Calculated properties

* HgCd3STeSe2 (No. 8): GGA-PBEsol mean atomic volume 29 A^3/atom